Q: What does GGA-PBEsol give for the Pd2NpGe2 (100) surface [I4/mmm, no. 139] (6.2 Å thick)?
A: The γ_surf is 1.53 J m-2.

Q: What does GGA-PBEsol give for a neutral Ru vacancy (site 4 of 4) in TaRu2RhAl2 [P4mm] (48-atom cell)?
A: The near-Fermi-level density of states (DOS, window half-width ≈ 0.4 eV) is 0.548 states/eV per atom.